CsScGeCl6 (space group P312) by HSE06 -> computed minimum vertical gap between the valence and conduction bands 4.37 eV, computed band gap with SOC 4.35 eV
HfPtCu (space group Cmcm) by r2SCAN -> 5d-projected electron count per Hf site in the occupied bands 3.0, Hf 5d-band center vs. EF (occupied states) -3.09 eV, 5d-projected electron count per Pt site in the occupied bands 8.9, Pt 5d-band center vs. EF (occupied states) -4.35 eV, 3d-projected electron count per Cu site in the occupied bands 9.7, Cu 3d-band center vs. EF (occupied states) -2.97 eV
ν-DyBO3 (space group No. 2) by r2SCAN -> elastic tensor component C11 280 GPa, elastic tensor component C12 97.5 GPa, elastic tensor component C13 85.4 GPa, elastic tensor component C22 252 GPa, elastic tensor component C23 56.9 GPa, elastic tensor component C33 275 GPa
BaHg3Sb (space group No. 107) by r²SCAN+rVV10 -> 5p-projected electron count per Sb site in the occupied bands 4.5, Sb 5p-band center vs. EF (occupied states) -2.61 eV